DFT results

amorphous SiOₓ with x = 1.75 (modelled as Si40O70), reaction Si-Si + NH3 → Si-NH2 + H-Si of one molecule with one Si-Si bond, at the bond with the lowest transition state found
functional: rev-vdW-DF2 on r2SCAN+rVV10 geometries
remark: barely checked against measurements; the glass is a bond-switching model; probably about 0.2 eV too low, to judge by coupled cluster on molecules
activation barrier (from the molecule's lowest state beside the bond): 1.90 eV

reaction Si2H6* → 2 SiH3* on Ni-terminated δ-Ni2Si(100) (axes b < a < c) precovered with 13.4 Si per nm², simulation cell of 1.05 nm² in the surface plane
functional: harmonic transition-state theory on optB88-vdW//rev-vdW-DF2
remark: the same calculation in rev-vdW-DF2 missed its lab check on clean surfaces' barriers
log10 of the forward rate constant in s⁻¹ (200 °C): -1.6
log10 of the forward rate constant in s⁻¹ (300 °C): 0.8
log10 of the forward rate constant in s⁻¹ (400 °C): 2.5
log10 of the reaction probability per collision from the gas (300 °C): -10.0

reaction cyclo[C(CH)CCHCHCH]* → cyclo[CCCHCHCH]* + CH* on Si-terminated ZrSi2(021) (axes c < a < b)
functional: rev-vdW-DF2
remark: a much lower path may exist
C-C distance in the transition state (breaking bond): 2.01 Å
magnitude of the transition state's imaginary frequency (rigid slab): 279 cm-1
net Bader charge on the adsorbate in the transition state: -2.64 e
zero-point correction to the forward barrier: -0.11 eV

C-doped BP (F-43m, 6.25% of B sites substituted, 2.7×10²¹ cm⁻³), periodic charge-neutral doping, pristine r2SCAN lattice constants, SOC not included
functional: HSE06 on r2SCAN geometries
remark: not checked against measurements
dopant scattering potential for electrons (rms matrix element times cell volume, between states 1.39 Å⁻¹ apart and 0.10 eV from the band edge): 69 eV Å³